Calculated properties

Compound & Case & Functional & Remark & Result \\
\hline
(101)-oriented alpha-cristobalite SiO$_2$ with a silanol number of 4.9 OH/nm2 (all single silanols) & reaction O-SiH2(NMe2)* + NH3 → O-SiH2(NH2)* + HNMe2 (co-reactant's ligand exchange; following O-H* + SiH2(NMe2)2 → O-SiH2(NMe2)* + HNMe2; the grafted Si is bonded to one O of the surface), calculated in a cell of 1.63 square nanometers & r²SCAN+rVV10 & - & energy of the slab's highest occupied state with respect to vacuum prior to reaction -6.42 eV; slab LUMO energy relative to vacuum before the reaction step -1.11 eV; highest occupied orbital energy E$_{HOMO}$ of the reacted slab (vacuum level at zero, any gaseous product desorbed) -7.31 eV; position of the reacted slab's lowest empty electronic state relative to E$_{vac}$ after release of any product gas -1.25 eV \\
hexagonal wurtzite ZnO(0001) hydroxylated to 5.6 bridging OH per nm² & etch step *Zn + *OH + HI(g) → *Zn-I + H2O(g) (HI turning OH into H2O), computational cell spanning 1.08 nm² in the surface plane & r²SCAN+rVV10 & the polar slab has an unscreened field & energy of the highest occupied state of the initial slab, referenced to vacuum -4.23 eV; lowest unoccupied level of the slab relative to the vacuum level before reaction -2.70 eV; highest occupied orbital energy ε$_{HOMO}$ of the slab relative to E$_{vac}$ (post-step, any volatile product removed) -5.25 eV; bottom of the slab's unoccupied states relative to vacuum at the end of the step, with any evolved gas removed -3.65 eV \\
hydrogen-covered Si(001) (2×1 reconstruction, lateral strain −3.0%) & neutral Ga atom on Si's site, calculated in a cell of 2.22 square nanometers & r²SCAN+rVV10 & its k-points omit Γ, so the gap may be too wide & highest occupied state of the slab with Ga in the topmost atomic layer, with respect to vacuum -5.01 eV; vacuum-aligned LUMO of the slab with gallium in the top atomic layer -4.79 eV; E$_{HOMO}$ of the slab with Ga in the second atomic layer, referenced to the vacuum level -4.92 eV; lowest unoccupied level of the slab with gallium in the second atomic layer, relative to vacuum -4.81 eV \\
β-Si$_3$N$_4$(0001) terminated with 6.0 NH$_2$ and 6.0 NH groups per nm² & reaction N-Ti(NH2)(NMe2)2* + NH3 → N-Ti(NH2)2(NMe2)* + HNMe2 (co-reactant's ligand exchange; following N-H* + Ti(NMe2)4 → N-Ti(NMe2)3* + HNMe2 and then N-Ti(NMe2)3* + NH3 → N-Ti(NH2)(NMe2)2* + HNMe2; the grafted Ti is bonded to one NH of the surface), calculated in a cell of 1.50 square nanometers & r²SCAN+rVV10 & - & highest occupied orbital energy E$_{HOMO}$ of the reacted slab (vacuum level at zero, any gaseous product desorbed) -4.26 eV; position of the reacted slab's lowest empty electronic state relative to E$_{vac}$ after release of any product gas -1.45 eV; post-step minus pre-step surface dipole moment per cell (outward positive, any released gas excluded) 0.10 e Å \\
H/Si(100)-(2×1) with one H at each end of every dimer & reaction Si-H* + Si(OEt)4 → Si-OEt* + SiH(OEt)3 (ligand's swap with surface hydrogen), calculated in a cell of 1.18 square nanometers & r²SCAN+rVV10 & its k-points omit Γ, so the gap may be too wide & energy of the slab's highest occupied state with respect to vacuum prior to reaction -5.26 eV; slab LUMO energy relative to vacuum before the reaction step -3.56 eV; highest occupied orbital energy E$_{HOMO}$ of the reacted slab (vacuum level at zero, any gaseous product desorbed) -4.99 eV \\
(111) surface of germanium with every outermost atom terminated by a single hydrogen atom & etch step (*Ge)SiF3 + H2O(g) → *GeH + SiF3(OH)(g) (H2O breaking the last Si-Ge back bond), computational cell spanning 1.25 nm² in the surface plane & r²SCAN+rVV10 & its k-points omit Γ, so the gap may be too wide & energy of the highest occupied state of the initial slab, referenced to vacuum -5.08 eV; lowest unoccupied level of the slab relative to the vacuum level before reaction -3.59 eV; highest occupied orbital energy ε$_{HOMO}$ of the slab relative to E$_{vac}$ (post-step, any volatile product removed) -4.69 eV \\
bare m-ZrO$_2$(001) & etch step CF4(g) → CF3 (on 1 O and 1 Zr) + F (on 2 Zr) (CF4 breaking its C-F bond), computational cell spanning 1.07 nm² in the surface plane & r²SCAN+rVV10 & the surface is metastable, as it has a lower form & energy of the highest occupied state of the initial slab, referenced to vacuum -7.34 eV; lowest unoccupied level of the slab relative to the vacuum level before reaction -3.37 eV; outward dipole moment of the cell at the TS relative to the unreacted surface 0.41 e Å \\
otherwise H-covered 4H-SiC(11-20) & reaction SiH3CH3(g) → SiH2CH3* + H* (dissociative adsorption; SiH2CH3 goes to the C atom and H to the Si atom) at two bonded surface atoms (bare Si and bare C), 1.07 nm² cell & r²SCAN+rVV10 & its k-points omit Γ, so the gap may be too wide & energy of the slab's highest occupied state with respect to vacuum prior to reaction -5.05 eV; slab LUMO energy relative to vacuum before the reaction step -3.04 eV \\
amorphous Si$_2$N$_2$O surface bearing 1.7 NH$_2$ groups, 3.4 OH groups and 3.4 NH groups per square nanometer & etch step (*NH)2(*O)Si(OH) + H2O(g) + H2O(g) → (*NH)(*O)Si(OH)2 + *NH2 + H2O(g) (H2O breaking the Si-N back bond, with a second H2O as the proton's relay), at the silicon atom that originally has 1.62 and 1.66 Å Si-O bonds and 1.70 and 1.73 Å Si-N bonds, losing the 1.73 Å bond, 1.18 nm² per cell & r²SCAN+rVV10 & one patch of a glass that a learned potential made; one site of one small amorphous model; the surface is metastable, as it has a lower form & energy of the highest occupied state of the initial slab, referenced to vacuum -5.58 eV; lowest unoccupied level of the slab relative to the vacuum level before reaction -1.15 eV \\
clean (110) face of SnO$_2$ in the tetragonal rutile structure & etch step CH2F2(g) → CH2F (on 1 O and 1 Sn) + F (on 1 Sn) (CH2F2 breaking its C-F bond), computational cell spanning 1.29 nm² in the surface plane & r²SCAN+rVV10 & sensitive to the slab's thickness & energy of the highest occupied state of the initial slab, referenced to vacuum -7.83 eV; lowest unoccupied level of the slab relative to the vacuum level before reaction -6.43 eV; outward dipole moment of the cell at the TS relative to the unreacted surface 0.32 e Å \\
amorphous Al2O3 with 7.2 F per nm² & etch step *AlF + *O + HF(g) + H2O(g) → *AlF-F + *O-H + H2O(g) (HF splitting its H-F bond over AlF and O, with H2O as the proton's relay), at a site with one Al that starts bonded to F at 1.78, O at 1.80, O at 1.88, O at 1.88 and O at 1.88 Å, 1.11 nm² cell & r²SCAN+rVV10 & a surface atom is also pulled from its site; one patch of a glass that a learned potential made; one site of one small amorphous model; the surface is metastable, as it has a lower form & highest occupied orbital energy ε$_{HOMO}$ of the slab relative to E$_{vac}$ (post-step, any volatile product removed) -8.76 eV; bottom of the slab's unoccupied states relative to vacuum at the end of the step, with any evolved gas removed -4.14 eV; change in perpendicular dipole moment per cell from the starting surface to the end of the step (positive towards the vacuum, any evolved gas removed) -0.13 e Å \\
hydroxylated HfO$_2$(-111) of the monoclinic phase, with 2.3 terminal and 2.3 bridging OH groups per nm² & reaction O-H* + AlBr3 → O-AlBr2* + HBr (first ligand exchange), calculated in a cell of 1.31 square nanometers & r²SCAN+rVV10 & - & energy of the slab's highest occupied state with respect to vacuum prior to reaction -7.02 eV; slab LUMO energy relative to vacuum before the reaction step -2.18 eV \\
clean Si(001)-2×1, strained by −1.5% in its plane & neutral As atom on Si's site, calculated in a cell of 2.29 square nanometers & r²SCAN+rVV10 & a carrier lies partly on the slab's underside; its k-points omit Γ, so the gap may be too wide & highest occupied state of the slab with As in the topmost atomic layer, with respect to vacuum -5.32 eV; vacuum-aligned LUMO of the slab with arsenic in the top atomic layer -4.65 eV; E$_{HOMO}$ of the slab with As in the second atomic layer, referenced to the vacuum level -5.07 eV; lowest unoccupied level of the slab with arsenic in the second atomic layer, relative to vacuum -4.69 eV \\
pristine InP(110) & reaction Sb(CH3)3(g) → Sb(CH3)2* + CH3* (dissociative adsorption; Sb(CH3)2 goes to the P atom and CH3 to the In atom) at two bonded surface atoms (bare In and bare P), calculated in a cell of 1.47 square nanometers & r²SCAN+rVV10 & its k-points omit Γ, so the gap may be too wide & energy of the slab's highest occupied state with respect to vacuum prior to reaction -5.61 eV; slab LUMO energy relative to vacuum before the reaction step -3.66 eV \\
monolayer MoS$_2$ with one in 16 top-layer S atoms missing & etch step CH3F(g) → CH3 (near the surface, with no covalent bond to it) + F (on 2 Mo) (CH3F breaking its C-F bond), computational cell spanning 1.40 nm² in the surface plane & r²SCAN+rVV10 & its k-points omit Γ, so the gap may be too wide & energy of the highest occupied state of the initial slab, referenced to vacuum -6.07 eV; lowest unoccupied level of the slab relative to the vacuum level before reaction -4.85 eV \\
GaN(10-10) terminated by Ga–NH$_2$ and N–H groups (one per surface Ga and N, respectively) & reaction N-H* + TiCl4 → N-TiCl3* + HCl (first ligand exchange), calculated in a cell of 0.99 square nanometers & r²SCAN+rVV10 & - & energy of the slab's highest occupied state with respect to vacuum prior to reaction -5.08 eV; slab LUMO energy relative to vacuum before the reaction step -2.52 eV; highest occupied orbital energy E$_{HOMO}$ of the reacted slab (vacuum level at zero, any gaseous product desorbed) -6.62 eV; position of the reacted slab's lowest empty electronic state relative to E$_{vac}$ after release of any product gas -4.10 eV \\